When the surface reaction Ru(dmbd)(CO)3* -> Ru(CH3C(CH)C(CH2)CH3)(CO)3* + H* over the (0001) facet of Ru precovered with 7.5 CO per nm² (1.59 nm² cell, dmbd: 2,3-dimethylbutadiene) is calculated with optB88-vdW//rev-vdW-DF2 (remark: the same calculation in rev-vdW-DF2 missed its lab check on clean surfaces' barriers; the barrier may be too high, as the path starts above the reactants' lowest state; only an estimate, as no saddle converged; it binds differently on the clean surface), the transition-state destabilization relative to the clean surface, both energies referenced to the gas (positive = less stable) is 1.25 eV.

We ran r²SCAN+rVV10//rev-vdW-DF2 on the reaction MoHCp(CO)3* → MoH(cyclo[CCHCHCHCH])(CO)3* + H* on Mo(110) precovered with 1.7 (Cp) per nm² (slab cell with a surface area of 1.75 nm²) (remark: the same calculation in rev-vdW-DF2 missed its lab check on clean surfaces' barriers; the barrier may be too high, as the path starts above the reactants' lowest state; the clean surface's value is doubtful; it binds differently on the clean surface) and found that its transition-state destabilization relative to the clean surface, both energies referenced to the gas (positive = less stable) is -0.14 eV.